Simulation summary

According to r2SCAN-L, Zr3Pt2Ni [No. 11] (remark: doubtful: it includes the strain energy of another functional's geometry) has a ΔE_f of -0.87 eV/atom.
According to HSE12, MgZnSe2 [Cmmm] (1 + 1 superlattice) has a calculated energy gap of 3.23 eV.
At the SOGGA level, Ta2Nb5V5 [No. 13] (SL with (m, n) = (2, 2)) shows a N(E) within ~0.4 eV of E_F of 1.348 states/eV per atom.
At the HSEsol+SOC level, VPdPt [Pmmn] (2 + 2 superlattice) shows a volume per atom of 13.8 Å3/atom.
According to PBEsol, PbCdSTe [No. 160] has a volume per atom of 31.0 Å3/atom.
At the MACE-MPA-0 (machine-learned potential) level, Mg2NiAl [No. 194] shows a C44 of 46.84 GPa, a highest Γ-point phonon frequency of the simulation cell of 324.2 1/cm, a Poisson's ratio (Hill) of 0.257, a v_L (polycrystal) of 6.213 km/s, a v_t (polycrystal) of 3.552 km/s and an elastic Debye temperature θ_D of 459.3 K.
At the PBEsol level, Sc3Ru2Co [No. 65] shows a N(E) within ~0.4 eV of E_F of 0.853 states/eV per atom.
At the rVV10 level, a 2D form of GeP (parallel bilayer, P-on-Ge stacking) shows an electron affinity of 4.99 eV.
According to PBEsol+DMFT, MnCo6Pt [Pmm2] has a calculated energy gap of 0.00 eV.
According to PET-OMat-S (machine-learned potential), ordered AgAl0.5Ga0.5S2 [No. 156] (SL with (m, n) = (1, 1)) has a ΔE_f of -0.53 eV/atom.
According to LDA, ordered Zn0.5Cd0.5CN2 [No. 166] (SL with (m, n) = (1, 1)) has a volume per atom of 11.4 Å3/atom.
At the SCAN level, BeCu2SiSe4 [No. 38] shows a N(E) within ~0.4 eV of E_F of 0.159 states/eV per atom.